Simulation summary

optPBE-vdW gives a (110) film of WRu2Si (about 8 Å thick (on the ordered crystal's own axes), with Co for the outermost Ru) a D(E) averaged from about 0.2 eV below to about 0.2 eV above EF of 0.736 states/eV per atom.
r²SCAN+D3(BJ)-ATM gives the (10-10) surface of Hf4CN3 (space group P-3m1) (10.9 Å film) a D(E) averaged from about 0.2 eV below to about 0.2 eV above EF of 0.280 states/eV per atom.
DFT-HSE06 gives La₅AgIn₄(110) surface (space group P4/mmm) (film 5.2 angstroms in thickness) a D(E) averaged from about 0.2 eV below to about 0.2 eV above EF of 0.777 states/eV per atom.
DFT-HSE06 gives Co₂Ni(001) surface (space group I4₁/amd) (film 15.5 angstroms in thickness) (remark: doubtful: the run may have ended in a false, metastable or unconverged electronic or spin state) a D(E) averaged from about 0.2 eV below to about 0.2 eV above EF of 0.279 states/eV per atom, a spin polarisation in the vicinity of the Fermi level of -36.29 % and a max. atomic spin moment ms of 2.160 μ_B.
HISS predicts that Ti₄Al₅(110) surface (space group I4/mmm) (film 6.1 angstroms in thickness) has a D(E) averaged from about 0.2 eV below to about 0.2 eV above EF of 0.853 states/eV per atom.
DFT-PBEsol predicts that a (001)-cut slab of Nb₂Cu (~9 Å thick) has a D(E) averaged from about 0.2 eV below to about 0.2 eV above EF of 1.078 states/eV per atom.
DFT-PBEsol gives Nb₂Ru(112̄0) surface (space group P3̄m1) (film 9.0 angstroms in thickness) a D(E) averaged from about 0.2 eV below to about 0.2 eV above EF of 0.893 states/eV per atom.
BLYP predicts that Sn₅BiSb₄ (space group I4/mmm) has a D(E) averaged from about 0.2 eV below to about 0.2 eV above EF of 0.580 states/eV per atom.
DFT-PBEsol gives the (111) surface of Y6Al2O (space group Fm-3m) (10.9 Å film) a D(E) averaged from about 0.2 eV below to about 0.2 eV above EF of 1.131 states/eV per atom.
DFT (LDA) gives LaSc₅Zn₄(101) surface (space group P4/mmm) (film 6.5 angstroms in thickness) a D(E) averaged from about 0.2 eV below to about 0.2 eV above EF of 1.301 states/eV per atom.
DFT-r2SCAN predicts that Mo₃Cr(110) surface (space group P4/mmm) (film 4.3 angstroms in thickness) (remark: doubtful) has a D(E) averaged from about 0.2 eV below to about 0.2 eV above EF of 1.105 states/eV per atom.
DFT (LDA) gives Mg₂Y₃Sc (space group P4/mmm) a D(E) averaged from about 0.2 eV below to about 0.2 eV above EF of 1.555 states/eV per atom.
DFT-HSE06 predicts that GeSi₃C₃Sn (space group Amm2) has a D(E) averaged from about 0.2 eV below to about 0.2 eV above EF of 0.066 states/eV per atom.
DFT-HSE06 predicts that Nb₂WSi₂(100) surface (space group P4/mbm) (film 9.8 angstroms in thickness) has a D(E) averaged from about 0.2 eV below to about 0.2 eV above EF of 0.395 states/eV per atom.
vdW-DF-C09 gives Ba₂GaSe(100) surface (space group Cmcm) (film 9.4 angstroms in thickness) a D(E) averaged from about 0.2 eV below to about 0.2 eV above EF of 0.637 states/eV per atom.
DFT-HSE06 predicts that a (100)-cut slab of LaRhPdSbAs (with a thickness of about 9 Å, orientation given in the ordered crystal's own axes) has a D(E) averaged from about 0.2 eV below to about 0.2 eV above EF of 0.425 states/eV per atom.